First-principles data

With r2SCAN+rVV10, we obtain for the reaction HfH4* → Hf vacancy + HfH4(g) at a top Hf atom (originally bonded to 4 O and 3 Cl) on chlorinated (-111) facet of m-HfO2 carrying 9.2 Cl per square nanometre (1.31 nm² supercell) (remark: not checked against measurements; includes the strain of a crowded layer; may include a rearrangement of the surface) an etch product desorption energy of 6.12 eV. Calculations on In on Si's site next to interstitial Si in diamond cubic Si [Fd-3m] (charge 0, spin 1/2, about Cs symmetry, nucleus: Si with 3 Si at 2.34 to 2.35 Å and 1 In at 2.59 Å, 2.94 Å from the atom with the most spin) with DD-PBE0 on HSE06 geometries (remark: probably depends on the cell's size; the isotropic part lacks core polarization) yield a Si-29 contact hyperfine constant of -28.2 MHz and a ²⁹Si dipolar hyperfine coupling T (A∥ = a_iso + 2T) of -2.81 MHz. Calculations on the 8-cation-layer α-Al2O3(01-12) slab (corundum, R-3c) in vacuum (indexed with a = 4.8 Å, b = 4.8 Å, c = 13.0 Å, coverage of 2 H2O per 24 Å² on each surface) with LDA on r2SCAN+rVV10 geometries (remark: the same calculation in r2SCAN+rVV10 missed its lab check) yield a γ_surf (mean of both faces, relative to the crystal and free H2O at 0 K) of -0.8 J/m² and a reaction energy per H2O taken up by the bare film (negative if exothermic) of -2.144 eV. With rev-vdW-DF2 on r2SCAN+rVV10 geometries, we obtain for the reaction Y-O + H2O → Y-OH + H-O of one molecule with one Y-O bond in amorphous Y2Si2O7 (at one 2.31 Å bond picked as typical, with the attacked Y bonded to 7 O, and the leaving O to 1 Si and 2 Y at angles of 87° and 127° to the bond) (remark: the same calculation in r2SCAN+rVV10 missed its lab check on reaction energies; a learned potential made the glass; other bonds change too; the search is unsure in glasses with a metal; the attacked bond doesn't fully break) an overall reaction energy from the free gas molecule and guest-free glass to the product (negative if downhill) of 0.13 eV. Calculations on an O atom (neighbours Ga at 1.89 Å (which has 5 O), In at 2.13 Å (5 O), In at 2.21 Å (6 O); 2.94 Å from the defect) at an O vacancy (charge +1; the missing O was bonded to 3 In and 1 Ga; nearest metals Ga at 1.8 Å, In at 2.3 Å, In at 2.6 Å, In at 2.7 Å and Ga at 3.6 Å) in a-In-Ga-O (cation ratio In:Ga = 1:1) with HSE06 on r2SCAN geometries (remark: a learned potential made the glass; this form is never the stable one in HSE06) yield a s-channel spin population in the atom's projector augmented-wave sphere of 0.006 electrons and a l = 1 projected spin population in the atom's PAW augmentation sphere of 0.047 electrons. Calculations on monoclinic (P21/c) HfO2 with Al on 6.25% of the cation sites and Ta on 6.25% of the cation sites (stress-free, one quasi-random Hf28Al2Ta2O64 cell) with r2SCAN+rVV10 (remark: not checked against measurements) yield a VRH bulk modulus of 207 GPa and an isotropic aggregate shear modulus, (G_V + G_R)/2 of 98 GPa. Calculations on CF adsorbed on bare C54-TiSi2(001) (coverage 0.64 per nm², reacted: split into C (on Si and Ti) and F (on Ti), 1 C-F bond opened) with rev-vdW-DF2 (remark: not checked against measurements; the thin slab distorts; the surface is metastable, as it has a lower form; other products may be lower) yield a reactive adsorption energy relative to the gas-phase molecule (negative = exothermic) of -7.55 eV. With PBEsol on rescaled r2SCAN geometries, we obtain for an unsupported (110) film with a thickness of 0.51 nm, made of Cu [Fm-3m, no. 225] (4-atomic-layer-thick film) (remark: this method missed its lab check on elements' work functions) a work function of 4.54 eV. With DFT-r2SCAN, we obtain for Si_Sc in C-type Sc2O3 (Wyckoff 24d, CN = 6 (O), d_avg = 2.12 Å) a Bader charge of the Si atom in charge state +1 of 3.29 e and a Bader charge of the Si atom in charge state -1 of 2.02 e. With LAK on r2SCAN geometries, we obtain for an H atom (neighbours In at 1.88 Å (which has 5 O), In at 2.06 Å (6 O); nearest O at 2.44 and 2.46 Å) at interstitial H (charge -1; as H on metal; nearest metals In at 1.9 Å, In at 2.1 Å, Ga at 2.2 Å, Zn at 3.0 Å and Zn at 3.1 Å) in amorphous In-Ga-Zn oxide (In:Ga:Zn = 5:1:3) (remark: such values missed their lab check, which had only other elements; a learned potential made the glass; usually not the lowest form at this charge) a nuclear quadrupole coupling constant C_Q of ²H of 0.031 MHz and an EFG tensor asymmetry of 0.54. With B2GP-PLYP-D3(BJ)//ωB97X-D3(BJ), we obtain for gaseous Rh(NH2)(OAc)2 (name: bis(acetato)(amido)rhodium) a ΔE(singlet → triplet) excluding zero-point energy of 0.43 eV. With a collision-limit estimate on r2SCAN-D4//PBE0-D3(BJ), we obtain for the gas-phase reaction Mg(acac)2(NHMe2) → Mg(acac)2 + HNMe2 (acac: acetylacetonato) (remark: not checked against measurements) a log10 of the upper limit to the high-pressure-limit rate constant (s⁻¹) at 200 °C of 10.4, a log10 of the upper limit to the high-pressure-limit rate constant (s⁻¹) at 300 °C of 11.7 and a log10 of the upper limit to the high-pressure-limit rate constant (s⁻¹) at 400 °C of 12.7. With LC-ωPBE-D3(BJ)/SMD//B3LYP-D4, we obtain for the aqueous reaction of water with the SnO2 model cluster Sn(OH)3-OSn(OH)3 that breaks the Sn–O bond (1 further explicit water, in pure water, hydrolysis) (remark: this method missed its lab check; the change with temperature is unreliable; the metal has fewer neighbors than in many solids, so may react far more easily than its film; the metal may hold too few waters; ωB97M-V's barriers on metals are below measured ones; forms with a further bridge, which can be much lower, were left out) a common logarithm of the transition-state theory (TST) rate per bond per second in pure water at 80 °C of 8.0 and a common logarithm of the transition-state theory (TST) rate per bond per second in pure water at 160 °C of 8.9. With DFT-r2SCAN, we obtain for tetragonal (P42/nmc) HfO2 with Nb on 12.5% of the cation sites and N on 6.25% of the anion sites (stress-free, one quasi-random Hf28Nb4O60N4 cell) (remark: not checked against measurements; the tetragonal cell is distorted, and is tetragonal only on average) an orientationally averaged ε_∞ of 5.09. Calculations on tetrakis(dimethylamido)hafnium adsorbed on bare CoSi2(111) slab with a Si-Co-Si top trilayer (surface cell area 1.10 nm²) with rev-vdW-DF2//r2SCAN+rVV10 (remark: not checked against measurements) yield a molecular ΔE_ads (negative for binding) of -3.15 eV. With r2SCAN-D4/SMD//B3LYP-D4, we obtain for the aqueous reaction of water with the SiGe model cluster SiH(OH)2-GeH3 that breaks the Si–Ge bond (associative reaction in pure water with 3 more waters included explicitly) (remark: this method missed its lab check) a Gibbs free energy of association of the separated reactants into the reactant complex at 25 °C of 2.6 kJ/mol, a relative free energy ΔG of the adduct IM1 at 25 °C (separated reactants taken as zero) of 48.6 kJ/mol, a G_rel(TS2) at 25 °C (Si–Ge bond rupture, isolated reactants = 0) of 70.2 kJ/mol, a Gibbs free energy of the second intermediate (bond cleaved, new group on the central atom) relative to the separated reactants at 25 °C of 51.0 kJ/mol, an INT3 free energy at 25 °C referenced to infinitely separated reactants (after bond scission, with a new group on the reaction center) of 39.4 kJ/mol and a product-complex free energy at 25 °C, referenced to the free reactants of -85.4 kJ/mol. With PBE0-D3(BJ)/SMD//B3LYP-D4, we obtain for the aqueous cleavage of the Zn-O bond of Zn(OH)(H2O)2-OGa(OH)2(H2O) (a cluster model of an oxide of In, Ga, Zn or Sn, such as IGZO or ITO) by F⁻ (extra explicit waters: 3, etchant: 1 M, path: new group binds to the metal first) (remark: this method missed its lab check; the metal has fewer neighbors than in many solids, so may react far more easily than its film; the metal may hold too few waters; ωB97M-V's barriers on metals are below measured ones; forms with a further bridge, which can be much lower, were left out) a Δ‡G at 25 °C (greatest increase from the reactants or any preceding local minimum) of 33.0 kJ/mol and a log10 of the Eyring rate constant per bond (s⁻¹) at 25 °C and 1 M etchant of 7.0. Calculations on gaseous LuS⁺ (singlet, cation of: lutetium monosulfide) with ωB97X-D3(BJ) yield a net atomic charge of lutetium in the Hirshfeld scheme of 1.33 e and a net atomic charge of sulfur in the Hirshfeld scheme of -0.33 e. With ωB97M-V//ωB97X-D3(BJ), we obtain for the gas-phase electron-impact dissociative ionization e + SiOF2 → SiOF⁺ + F + 2e (remark: not checked against measurements) a thermochemical threshold E_th(0 K) of 16.23 eV. Calculations on an O atom (bonded to 1 In, 1 Ga and 1 Zn; 2.54 Å from the defect) at an O vacancy (charge 0; the missing O was bonded to 3 Ga; nearest metals Ga at 1.4 Å, Ga at 1.7 Å, Ga at 1.9 Å, Zn at 3.5 Å and Zn at 3.5 Å) in amorphous In-Ga-Zn-O (In:Ga:Zn = 1:3:2) with DFT-r2SCAN (remark: such values missed their lab check; a learned potential made the glass) yield a ¹⁷O NMR quadrupolar coupling parameter C_Q of 5.54 MHz and an EFG tensor asymmetry of 0.66. Calculations on fcc Ir(100) with 7.6 F atoms per nm², deposited at random and annealed (mean of 2 samples, 118 Å² surface cell) with r2SCAN + Boltzmann transport (remark: this method missed its lab check) yield a 1 − p, with p the Fuchs specularity parameter (0 for specular reflection) of 0.809 and a one surface's contribution to (ρ − ρ_0)d in a thick film of 6.00 μΩ cm nm. With DFT-r2SCAN, we obtain for an O atom (bonded to 1 In, 1 Ga and 1 Zn at 1.83 to 2.14 Å) in InGaZnO4 in a low-density amorphous state at 4.75 g/cm³ (undefected host, quenched structure no. 4) (remark: such values missed their lab check; a learned potential made the glass) a ¹⁷O NMR quadrupolar coupling parameter C_Q of 5.04 MHz and an EFG tensor asymmetry of 0.41. Calculations on an isolated Sn atom on suspended graphene with a 555-777 reconstructed double vacancy (where the atom settles on the sheet) with r2SCAN+rVV10 (remark: this method missed its lab check) yield a distance of the atom from the monolayer mid-plane of 2.12 Å. Calculations on Al(CH2CHCH2)I2* → Al(CH2CHCH2)I* + I* on Al/Ir-terminated IrAl(110) with harmonic transition-state theory on optB88-vdW//rev-vdW-DF2 (remark: the same calculation in rev-vdW-DF2 missed its lab check on barriers) yield a log10 k_f(200 °C) in s⁻¹ of 10.0, a log10 k_f(300 °C) in s⁻¹ of 10.4, a log10 k_f(400 °C) in s⁻¹ of 10.6, a log10 of the reverse rate constant in s⁻¹ at 300 °C, per site at unit coverages of 10.3 and a log10 of the reactive sticking coefficient at 300 °C of 0.0. Calculations on one Xe atom in SiOCN glass (H atomic fraction 11%, model stoichiometry Si40O40N18C10H14) (in the ring of 9 Si, 6 N and 3 O atoms forming one cell's bottleneck, centered 1.75 Å from the closest atom of the undeformed glass, with a closest contact of 2.48 Å between Xe and H) with r2SCAN+rVV10 (remark: the glass is a bond-switching model) yield a jump distance of 5.5 Å, a maximum host-atom displacement between the endpoints of the migration step of 0.4 Å, a migration energy E_m for that individual jump from its shallower side, computed with coarser settings of 1.66 eV and a single-hop migration barrier from the deeper site (coarser settings) of 2.79 eV. With r2SCAN-D4//ωB97X-D3(BJ), we obtain for the gas-phase DEA reaction BCl2(NH2) + e⁻ → BCl(NH2)⁻ + Cl (remark: not checked against measurements) a thermochemical threshold E_th(0 K) of 4.59 eV. With rev-vdW-DF2//r2SCAN+rVV10, we obtain for tetrakis(dimethylamido)hafnium adsorbed on a full inhibitor layer of aniline (bound by aniline + OH* → C6H6N* + H2O; 4.2 per nm²) on Cu2O(100) with 5.6 bridging OH per nm² (a model of copper's native oxide) (1.43 nm² cell) (remark: not checked against measurements) a molecular ΔE_ads (negative for binding) of -0.62 eV. With PBE0-D3(BJ)/SMD//B3LYP-D4 with 12 explicit outer waters, we obtain for the aqueous half-reaction [Fe(C2O4)(H2O)4]⁺ + e⁻ ⇌ [Fe(C2O4)(H2O)4] (ligand, in any protonation state: oxalate) (remark: the method's mean absolute error on like measurements is 0.19 V) a standard reduction potential E° versus the standard hydrogen electrode of 0.66 V. With HSE06 on r2SCAN geometries, we obtain for an O atom (bonded to 3 Ga; 2.43 Å from the defect) at an O vacancy holding one H (charge +1; as H on metal; the missing O was bonded to 4 Ga; nearest metals Ga at 1.8 Å, Ga at 2.1 Å, Ga at 2.2 Å, Ga at 2.3 Å and Ga at 3.4 Å) in amorphous Ga2O3 (remark: such values missed their lab check; a learned potential made the glass) a ¹⁷O NMR quadrupolar coupling parameter C_Q of 6.16 MHz. With PBE0-D3(BJ)//ωB97X-D3(BJ), we obtain for the gas-phase ion-pair formation e⁻ + CHCl=CHCl → CHClCH⁺ (rearranged) + Cl⁻ + e⁻ (parent molecule: (Z)-1,2-dichloroethylene) (remark: not checked against measurements) a thermochemical threshold E_th(0 K) of 8.51 eV. Calculations on H2 adsorbed on amorphous Si3N4 with 4.3 NH2 and 4.3 NH per nm², carrying the product of Mo(C6H6)2 → Mo(C6H6)* + C6H6 (in-plane cell area 1.16 nm², pressure of the gas 10 Pa) with transition-state theory on ωB97M-V//r2SCAN+rVV10 (remark: not checked against measurements; includes a rearrangement of the surface; one patch of a glass that a learned potential made; the adsorbed molecule has a nearly broken bond; the precursor's own reaction is doubtful; the slab has a lower form) yield a log10 θ_eq of the intact molecule at 250 °C, neglecting reactions of -9.0. Calculations on an isolated B⁰–V⁰ atom pair (lowest-lying state found, unrestricted orbitals) with scalar-relativistic MP2 (remark: unlike r2SCAN's) yield a number of spin-up minus spin-down electrons with the atoms 0.4 Å apart of 2, a number of spin-up minus spin-down electrons with the atoms 0.45 Å apart of 2, a number of spin-up minus spin-down electrons with the atoms 0.5 Å apart of 2, a number of spin-up minus spin-down electrons with the atoms 0.6 Å apart of 2, a number of spin-up minus spin-down electrons with the atoms 0.7 Å apart of 2 and a number of spin-up minus spin-down electrons with the atoms 0.8 Å apart of 2.